First-principles data

| Crystal | System | Theory | Remark | Adsorption energy before reaction (negative if bound) [eV] | Reaction energy after desorption of the gaseous product, relative to the separated reactants [eV] | E(adsorbed products) − E(separated reactants), before desorption [eV] | Desorption energy E_des (gaseous product) [eV] |
|---|---|---|---|---|---|---|---|
| hydroxylated α-cristobalite SiO2(101) with 4.9 single silanols per nm² | reaction O-Cr(C5H5)* + H2O → O-Cr(OH)* + CpH (co-reactant's ligand exchange; following O-H* + CrCp2 → O-Cr(C5H5)* + CpH; the grafted Cr is bonded to one O and one OH of the surface), periodic surface cell, 1.63 nm² | HSE06-D3(BJ)//r2SCAN+rVV10 | not checked against measurements | -0.83 | 0.70 | -0.47 | 1.17 |